## In2Ga5Sb7 (space group I-4m2, tetragonal)
r²SCAN results
cell volume per atom: 30.6 Å3/atom

## ordered Ge0.25Sn0.75O2 (space group Pmmm, orthorhombic)
PET-OMAD-S (machine-learned potential) results
cell volume per atom: 11.5 Å3/atom

## Tl3GaP4 (space group Pm, monoclinic)
GGA-PBEsol results
cell volume per atom: 25.2 Å3/atom

## BaCu2Te2 (space group I4/mmm, tetragonal)
r²SCAN results
cell volume per atom: 25.9 Å3/atom